Simulation summary

- wurtzite OZn (P63mc, no. 186), complex of nitrogen replacing oxygen and a zinc monovacancy, charge +1, spin 1, about C1 symmetry, nucleus: Zn with 3 O at 1.93 to 1.96 Å and 1 N at 2.19 Å, 2.19 Å from the atom with the most spin: PBEsol on HSE06 geometries (remark: the isotropic part lacks core polarization) isotropic ⁶⁷Zn hyperfine coupling a 24.7 MHz, axial ⁶⁷Zn hyperfine coupling b (A∥ = a + 2b) 2.84 MHz